DFT results

According to r2SCAN+rVV10, Al substituting for Co in CoPdNi2 in P4/mmm (1 in 8) has an average DOS within approximately ±0.4 eV of the Fermi level of 0.982 states/eV per atom, a spin polarisation near the Fermi level of -64.93 %, a net spin magnetic moment per cell of 25.75 μB and a largest local spin magnetic moment μ_spin of 2.075 μB. According to OFR2, monoclinic IrAg2Zn5 in C2/m, no. 12 has an average DOS within approximately ±0.4 eV of the Fermi level of 0.289 states/eV per atom. At the PBEsol level, a neutral Ta vacancy in TaW3Mo4 in Pmmm (32-atom cell) shows an average DOS within approximately ±0.4 eV of the Fermi level of 0.585 states/eV per atom. According to PBEsol, Cd8O5SeTe2 in Pmm2 has an average DOS within approximately ±0.4 eV of the Fermi level of 0.121 states/eV per atom. According to HSE06, orthorhombic Mn4OsGe in Cmmm, no. 65 has an average DOS within approximately ±0.4 eV of the Fermi level of 0.513 states/eV per atom, a spin polarisation near the Fermi level of -23.46 % and a largest local spin magnetic moment μ_spin of 3.849 μB. According to HSE06, O_i[0] in cubic LaCu7O12 in Im-3, no. 204 (40-atom cell) has an average DOS within approximately ±0.4 eV of the Fermi level of 0.228 states/eV per atom. According to PBEsol, cubic KRbLiHgF6 in F-43m, no. 216 has an average DOS within approximately ±0.4 eV of the Fermi level of 0.452 states/eV per atom, a G_H of 14.93 GPa, a Hill Young's modulus E_H of 40.28 GPa, a frequency of the highest optical mode at Γ in the computed cell of 443.3 cm^-1 and an isotropic aggregate V_P of 3.587 km s⁻¹. According to SOGGA11, Zn substituting for Co in ScNbCo4 in F-43m (1 in 16) has an average DOS within approximately ±0.4 eV of the Fermi level of 1.312 states/eV per atom. According to r2SCAN+SOC, Zr_W (site 2 of 3) in trigonal W3MoCrN5 in P3m1, no. 156 (1 in 12) has an average DOS within approximately ±0.4 eV of the Fermi level of 0.617 states/eV per atom. According to HSE12s, Li substituting for Cu (site 1 of 4) in PdAu2Cu4Sn5 in P3m1 (1 in 12) has an average DOS within approximately ±0.4 eV of the Fermi level of 0.327 states/eV per atom. At the HSE06 level, H_i[0] in orthorhombic HfCuGaAl in Pmmm, no. 47 (32-atom cell) shows an average DOS within approximately ±0.4 eV of the Fermi level of 0.241 states/eV per atom. At the r²SCAN level, V_Zn[0] (next to 4 Ag and 8 Zn) in tetragonal Ag2Zn5Al in I4/mmm, no. 139 (32-atom cell) shows an average DOS within approximately ±0.4 eV of the Fermi level of 0.282 states/eV per atom. At the r2SCAN+SOC level, V substituting for Cu in Cu in Fm-3m (12.5% V) shows an average DOS within approximately ±0.4 eV of the Fermi level of 0.469 states/eV per atom, a net spin magnetic moment per cell of 3.057 μB, a largest local spin magnetic moment μ_spin of 2.288 μB and a magnitude of the largest atomic orbital magnetic moment of 0.015 μB. According to r²SCAN, N_i[0] in cubic K2HfTaO6 in Fm-3m, no. 225 (40-atom cell) has an average DOS within approximately ±0.4 eV of the Fermi level of 0.230 states/eV per atom. According to rVV10, a neutral Cu interstitial in TaSn3S8 in P2/m (24-atom cell) has an average DOS within approximately ±0.4 eV of the Fermi level of 0.211 states/eV per atom. According to r²SCAN, trigonal YScSb2 in P-3m1, no. 164 (remark: doubtful) has an average DOS within approximately ±0.4 eV of the Fermi level of 0.184 states/eV per atom. According to r²SCAN, V_Fe[0] in tetragonal BaFe2C2 in I4/mmm, no. 139 (25-atom cell) has an average DOS within approximately ±0.4 eV of the Fermi level of 0.561 states/eV per atom. According to HSE06, Ge_Al (site 2 of 8) in tetragonal Zr3NbAl12 in P4mm, no. 99 (1 in 24) has an average DOS within approximately ±0.4 eV of the Fermi level of 0.260 states/eV per atom. At the HSE12s level, cubic V7Pt in Im-3m, no. 229 shows an average DOS within approximately ±0.4 eV of the Fermi level of 0.801 states/eV per atom. At the TM level, monoclinic TiVSn2S8 in P2/m, no. 10 shows an average DOS within approximately ±0.4 eV of the Fermi level of 0.332 states/eV per atom, a spin polarisation near the Fermi level of 56.46 % and a largest local spin magnetic moment μ_spin of 1.020 μB. According to BEEF-vdW, Al_In in cubic Ag7In in Fm-3m, no. 225 (1 in 4) has an average DOS within approximately ±0.4 eV of the Fermi level of 0.245 states/eV per atom. According to SOGGA, Mg_Co in tetragonal Co2ZrSi2 in I4/mmm, no. 139 (1 in 10) has an average DOS within approximately ±0.4 eV of the Fermi level of 0.583 states/eV per atom. At the HSE12s level, monoclinic AuCu6Sn5 in Pm, no. 6 shows an average DOS within approximately ±0.4 eV of the Fermi level of 0.303 states/eV per atom. At the PBEsol level, Lu_Yb (3-fold site) in orthorhombic Yb5Cu2Cd in Fmmm, no. 69 (1 in 20) (remark: doubtful) shows an average DOS within approximately ±0.4 eV of the Fermi level of 5.222 states/eV per atom.